DFT results

decomposition of surface-bound SiCl to Cl* and Si* on Si-terminated NbSi$_{2}$ (10-12) was studied in rev-vdW-DF2, where its d$_{TS}$(Si-Cl), breaking bond equals 2.62 Å, its magnitude of the imaginary frequency at the transition state in the rigid-slab approximation equals 72 cm^-1, its Bader charge on the adsorbate in the transition state (net) equals -0.55 e and its zero-point energy correction to the forward activation energy equals -0.02 eV.